We ran ωB97M-V//ωB97X-D3(BJ) on the Rh(Me-amd)(CO)$_2$ + SiH$_2$Cl$_2$ → Rh(Me-amd)(SiH$_2$Cl)Cl(CO)$_2$ oxidative addition in the gas phase (Me-amd: N,N'-dimethylacetamidinate) (remark: this method missed its lab check on activation energies; a lower saddle may exist) and found that its activation enthalpy at 298 K relative to the separated reactants on the singlet surface is 75.8 kJ/mol. We ran PBE0-D3(BJ)//ωB97X-D3(BJ) on the gas-phase protolysis B(CH3)3 + CH3CH2OH → B(CH3)2(OCH2CH3) + CH4 (remark: the same calculation in ωB97M-V missed its lab check on activation energies) and found that its activation enthalpy at 298 K relative to the separated reactants on the singlet surface is 67.7 kJ/mol. We ran CCSD(T)//ωB97X-D3(BJ) on the protonolysis reaction SnCl$_2$(g) + HBr(g) → SnBrCl(g) + HCl(g) (remark: the same calculation in ωB97M-V missed its lab check on activation energies; the saddle lies below the separated products; its basis overbinds saddles with such heavy atoms, so the barrier is probably too low) and found that its activation enthalpy at 298 K relative to the separated reactants on the singlet surface is -14.0 kJ/mol. We ran ωB97M-V//ωB97X-D3(BJ) on the protonolysis reaction SnCl$_4$(g) + H$_2$O$_2$(g) → Sn(OOH)Cl$_3$(g) + HCl(g) (remark: this method missed its lab check on activation energies) and found that its activation enthalpy at 298 K relative to the separated reactants on the singlet surface is 63.9 kJ/mol.